## TaMoSeS3, sheet
DFT (r2SCAN) results
density of states within about 0.4 eV of the Fermi energy: 0.483 states/eV per atom
ΔE_mix vs. isostructural 2D TaMoSe4 and 2D TaMoS4: 8.964 meV per atom

## GeSiCSn (P3m1), B substituting for C, under -3% of biaxial strain in the (0001) plane (on the ordered crystal's own axes), 25% B
DFT-PBEsol results
density of states within about 0.4 eV of the Fermi energy: 0.104 states/eV per atom

## Hf4SiCN2 (C2/m), neutral Si antisite on the N site, 24-site supercell
DFT-PBE results
density of states within about 0.4 eV of the Fermi energy: 0.352 states/eV per atom

## D0a Cu3Al, neutral Al vacancy, 32-site supercell
DFT-PBEsol results
density of states within about 0.4 eV of the Fermi energy: 0.311 states/eV per atom

## Al3Ag intermetallic (Pm-3m)
optB88-vdW results
density of states within about 0.4 eV of the Fermi energy: 0.372 states/eV per atom

## Be8Cu2MgCd intermetallic (P-4m2), Au atom occupying a Cu lattice site, sublattice concentration 1/8
DFT-PBE results
density of states within about 0.4 eV of the Fermi energy: 0.175 states/eV per atom

## ordered PbGe0.5Sn0.5 (R3m)
rSCAN results
density of states within about 0.4 eV of the Fermi energy: 0.197 states/eV per atom

## ω-Zr (P6/mmm)
DFT (r2SCAN) results
density of states within about 0.4 eV of the Fermi energy: 0.891 states/eV per atom

## Zr3TiC4 (Pm-3m), B substituting for C (next to 6 Zr), 1 in 16
DFT (LDA) results
density of states within about 0.4 eV of the Fermi energy: 0.185 states/eV per atom

## TiNbAl6 intermetallic (Cmmm)
DFT (LDA) results
density of states within about 0.4 eV of the Fermi energy: 0.339 states/eV per atom

## AuAgZn2 intermetallic (Fm-3m), neutral Ag vacancy, 32-site supercell
DFT-PBEsol results
density of states within about 0.4 eV of the Fermi energy: 0.268 states/eV per atom

## iron nickel phosphide (FeNiP) (P-62m), As atom occupying a P lattice site (next to 3 Fe and 6 Ni), 11.1% As substitution
DFT-PBEsol results
density of states within about 0.4 eV of the Fermi energy: 0.643 states/eV per atom
electron spin polarization in an energy window around E_F: -50.45 %
total magnetization of the cell: 10.9 μ_B
largest on-site spin moment: 1.323 μ_B

## titanium iridium oxide (TiIrO4) (P-421m), neutral Ir vacancy, 24-site supercell
DFT-PBEsol results
density of states within about 0.4 eV of the Fermi energy: 0.481 states/eV per atom

## Ti3MoAl8 (Imm2), Ga substituting for Al (site 5 of 8), 6.25% Ga
DFT (LDA) results
remark: doubtful: the cells may differ in a second way, such as a distortion that only some of them made, so their differences needn't come from the stated change
density of states within about 0.4 eV of the Fermi energy: 0.539 states/eV per atom

## hcp Ni (P63/mmc), neutral O interstitial defect, 36-site supercell
DFT-PBE results
density of states within about 0.4 eV of the Fermi energy: 1.605 states/eV per atom
electron spin polarization in an energy window around E_F: -71.56 %
largest on-site spin moment: 0.725 μ_B

## Si6C5Ge (Pmm2), B substituting for C (site 3 of 3), 20% B
DFT (r2SCAN) results
density of states within about 0.4 eV of the Fermi energy: 0.052 states/eV per atom

## ordered Ba0.5Sr0.5Pb3 (Fm-3m)
DFT (r2SCAN) results
density of states within about 0.4 eV of the Fermi energy: 0.423 states/eV per atom

## Hf2Zr3Al (R32)
DFT-PBE results
density of states within about 0.4 eV of the Fermi energy: 0.915 states/eV per atom

## IrCo3 intermetallic (Cmmm)
DFT-PBEsol results
density of states within about 0.4 eV of the Fermi energy: 1.338 states/eV per atom
electron spin polarization in an energy window around E_F: -28.11 %
largest on-site spin moment: 1.790 μ_B

## platinum palladium nickel silicide (Pt2PdNiSi4) (Pm), Au atom occupying a Pt lattice site (next to 2 Pd, 2 Pt and 6 Si), 12.5% Au substitution
DFT-PBEsol results
density of states within about 0.4 eV of the Fermi energy: 0.288 states/eV per atom

## khatyrkite (Al2Cu), neutral Al vacancy, 24-site supercell
DFT-PBEsol results
density of states within about 0.4 eV of the Fermi energy: 0.379 states/eV per atom

## GeSi2C2Sn (P3m1), N atom occupying a C lattice site (next to 3 Si and 1 Sn), sublattice concentration 1/8
DFT-PBEsol results
density of states within about 0.4 eV of the Fermi energy: 0.112 states/eV per atom

## α-WB (I41/amd), Ta atom occupying a W lattice site, 5% Ta substitution
DFT (r2SCAN) results
density of states within about 0.4 eV of the Fermi energy: 0.293 states/eV per atom

## Pt (Fm-3m), Pd substituting for Pt, 1 in 27
DFT (LDA) results
density of states within about 0.4 eV of the Fermi energy: 1.515 states/eV per atom

## cobalt platinum nickel silicide (CoPtNi2Si4) (P21/m), Zn atom occupying a Si lattice site (next to 2 Co, 3 Ni, 1 Pt and 2 Si), 6.25% Zn substitution
DFT (r2SCAN) results
density of states within about 0.4 eV of the Fermi energy: 0.275 states/eV per atom

## strontium cobalt arsenide (SrCo2As2) (I4/mmm), Si atom occupying an As lattice site, 10% Si substitution
DFT-PBE results
density of states within about 0.4 eV of the Fermi energy: 0.721 states/eV per atom
electron spin polarization in an energy window around E_F: 14.60 %
total magnetization of the cell: 5.333 μ_B
largest on-site spin moment: 0.570 μ_B

## tin germanide (SnGe2) (P3m1), neutral Ge antisite on the Sn site (site 2 of 2), 24-site supercell
DFT (r2SCAN) results
density of states within about 0.4 eV of the Fermi energy: 0.058 states/eV per atom

## Si2CGe (P3m1)
r²SCAN+D3(BJ) results
density of states within about 0.4 eV of the Fermi energy: 0.154 states/eV per atom

## Ti3Co3Ge2Si (P-6)
revPBE results
density of states within about 0.4 eV of the Fermi energy: 0.730 states/eV per atom

## Pt3Se4S2 (R3)
PBE+D3(BJ) results
density of states within about 0.4 eV of the Fermi energy: 0.217 states/eV per atom

## ordered WTe0.75S1.25, 2D slab
DFT-PBEsol results
density of states within about 0.4 eV of the Fermi energy: 0.236 states/eV per atom
ΔE_mix vs. isostructural 2D WTe2 and 2D WS2: -47.39 meV per atom

## NiCuAg (Cmcm)
DFT-PBEsol results
remark: doubtful
density of states within about 0.4 eV of the Fermi energy: 0.761 states/eV per atom